potassium molybdate in C2/m
functional: r2SCAN
net magnetic moment μ: 0.0 μB/atom

(112)-oriented Al7Ni4La3 surface in C2/m, spin polarization neglected
functional: r2SCAN+rVV10
work function φ: 3.6 eV

(001)-oriented RuNb4Ta4 surface in C2/m
functional: r2SCAN
E_surf: 2.8 J/m²

V12Ge3P in Pmmm
functional: r2SCAN
volume: 13 Å^3/atom

(001)-oriented CuErSb2 surface in P4/nmm
functional: RPBE
ΔE_H (RPBE): 0.37 eV

Ta2YN4 in Pnma
functional: r2SCAN
ρ: 10.26 g/cm3
E_hull (compound itself excluded from the hull): 75 meV atom⁻¹
cohesive energy: 7.09 eV per atom
density of states at the Fermi level: 0.28 per eV per atom

Al6Fe6Sc in Immm
functional: r2SCAN
lowest antisite pair formation energy: 0.67 eV

Fe3Se4S2 in Pm
functional: r2SCAN
volume: 15 Å^3/atom

Ge4Se9 in Pca2_1, yttrium-on-germanium substitution
functional: the study of a defect (r2SCAN+rVV10, along one configuration coordinate)
FWHM of the defect emission band at 300 K: 0.23 eV
defect Huang-Rhys factor S: 7.7

La2BaF8 in C2/m
functional: PBE0
volume: 16 Å^3/atom

Cd2MgSe2S in Imm2
functional: r2SCAN+rVV10
shear modulus: 16 GPa
Young's modulus E: 44 GPa

Ni8La15O32 in Cm, fluorine at an interstitial site
functional: r2SCAN+U
binding energy E_b of one inserted F atom: 3.09 eV
relaxation volume of one F interstitial: 7.6 Å³
difference in total cell magnetic moment (with minus without one interstitial F atom): -1 Bohr magnetons

BeZn3O4 in I-42m
functional: DD-RSH-CAM with spin-orbit coupling
calculated E_g: 4.9 eV

Sc2YTe in Cmcm
functional: r2SCAN
shear modulus: 41 GPa
Young's modulus E: 103 GPa

InRu3Co in Cm
functional: r2SCAN
maximum magnetic moment on an individual atom: 1.66 Bohr magnetons
saturation magnetization: 0.00 T
absolute spin polarisation at the Fermi level: 0.00 %
energy advantage of parallel spin alignment over the best alternative arrangement: -19 meV per magnetic atom

Y8Sc24N32Cl in C2, no spin
functional: r2SCAN
E_f: -2.0 eV per atom

InHg2CuSe4 in I-42m
functional: HSE06+D3
net magnetic moment μ: 0.0 μB/atom

Fe4Ba4O11 in Amm2
functional: HSE06
calculated E_g^dir: 1.62 eV
calculated band gap including spin-orbit coupling: 1.60 eV

(11-21)-oriented ε-nickel nitride surface
functional: the study of adsorption in the RPA (on RPBE's orbitals and structures)
ΔE_RPA(top − best non-top site) for CO: 0.00 eV

CuPt2Ca3 in Pnma
functional: r2SCAN
volume: 23 Å^3/atom

(10-10)-oriented InY2S surface in P6_3/mmc
functional: r2SCAN
remark: on (10−10), N next to Y, H to In and Y
r2SCAN E_act for NH3_ads dissociation: 0.87 eV
energy of the NH3 dissociation transition state with the r2SCAN functional: -0.092 eV

Ag2Te4O11 in P-1
functional: r2SCAN
optical permittivity ε_opt: 5.26
minimum optical phonon frequency at q = 0: 38 cm⁻¹
highest phonon frequency at Γ with the non-analytical term correction: 779 cm⁻¹

zinc pyroarsenate in C2/m
functional: r2SCAN
ρ: 4.99 g/cm3
E_hull (compound itself excluded from the hull): 10 meV atom⁻¹
cohesive energy: 4.07 eV per atom

ZnMgSi2As4 in I-4
functional: r2SCANh
E_f: -0.4 eV per atom

β-manganese dioxide, neutral oxygen vacancy, oxygen-rich environment
functional: r2SCAN
ΔE_f: 3.1 eV

Pd3Ni8As4 in Fm-3m, helium at an interstitial site
functional: r2SCAN
remark: with the framework broken
binding energy E_b of one inserted He atom: -2.97 eV

Y7V8MoO32 in C2, (11-1) surface
functional: r2SCAN
remark: may be polar
E_surf: 1.0 J/m²

Sn3GeTe4 in R3m
functional: HSE06
calculated E_g: 0.3 eV

InAsS4 in I-4, neutral sulfur vacancy
functional: r2SCAN
change in total cell magnetization due to one vacancy: 0.00 Bohr magnetons

(01-13)-oriented AgTmTe2 surface in P3m1
functional: r2SCAN+rVV10
remark: perhaps lowered by a distortion
E_surf: 0.5 J/m²

Sr2InF7 in P21/c, (102) surface
functional: r2SCAN
valence band maximum below the vacuum level: 8.6 eV

(111)-oriented strontium dialuminate surface in C2/c
functional: r2SCAN+rVV10
remark: about 1.5 eV more on a face of like energy
CBM depth below vacuum (semi-local functional): 1.71 eV
semilocal ionization energy: 6.13 eV